Calculated properties

When Br substituting for Se (next to 3 Mo) in MoVS2Se2 (P3m1) (1 in 8) is calculated with PBE+D3(BJ), the DOS within ~0.4 eV of E_F is 0.372 states/eV per atom, the near-E_F spin polarization is -16.62 %, the net μ_spin per cell is 2.497 μB and the maximum local spin moment is 0.575 μB. We ran DFT-PBE on Zr2Ti3N5 (R-3m) and found that its DOS within ~0.4 eV of E_F is 0.392 states/eV per atom. When Zr substituting for Nb in WC-type NbN (P-6m2) (1 in 18) is calculated with DFT-PBEsol, the DOS within ~0.4 eV of E_F is 0.228 states/eV per atom. We ran DFT-PBE on SnSi5C2 (P-42m) and found that its DOS within ~0.4 eV of E_F is 0.365 states/eV per atom and its highest Gamma-point phonon wavenumber of the calculated cell is 832.2 cm⁻¹. When SbNbS4 (P-6m2) is calculated with DFT-r2SCAN, the DOS within ~0.4 eV of E_F is 0.513 states/eV per atom. When tungsten-site antimony (Sb_W) in S2Se2VW (P3m1) (1 in every 4 substituted) is calculated with optB88-vdW, the DOS within ~0.4 eV of E_F is 0.483 states/eV per atom, the near-E_F spin polarization is -15.31 %, the net μ_spin per cell is 2.494 μB and the maximum local spin moment is 0.663 μB. We ran DFT-PBE on CaZn5 (P6/mmm) and found that its DOS within ~0.4 eV of E_F is 0.358 states/eV per atom. We ran DFT-r2SCAN on gold-site copper (Cu_Au) (9-fold site) in Au4In6Rb (P-6m2) (x_Cu = 12.5%) and found that its DOS within ~0.4 eV of E_F is 0.317 states/eV per atom.